DFT results

* Ru5Si3 (Pbam), (100) surface, 13.0 Å film: LDA surface formation energy 2.89 J/m^2